{"formula": "ZnMnSn2O6", "sg": "R3", "xc": "r2SCAN+U", "electric field gradient V_zz at Zn [×10²¹ V/m²]": 3.08, "asymmetry parameter η of the Zn EFG tensor": 0.00, "modulus of the zinc nuclear quadrupole coupling e²Qq/h [MHz]": 9.08, "highest-frequency Zn NQR line [MHz]": 2.72, "electric field gradient V_zz at Mn [×10²¹ V/m²]": 2.91, "asymmetry parameter η of the Mn EFG tensor": 0.00}
{"formula": "TlAgO2", "sg": "R-3m", "xc": "r²SCAN", "electric field gradient V_zz at Tl [×10²¹ V/m²]": 13.4, "asymmetry parameter η of the Tl EFG tensor": 0.00, "electric field gradient V_zz at Ag [×10²¹ V/m²]": -19.6, "asymmetry parameter η of the Ag EFG tensor": 0.00, "electric field gradient V_zz at O [×10²¹ V/m²]": 1.72, "asymmetry parameter η of the O EFG tensor": 0.00}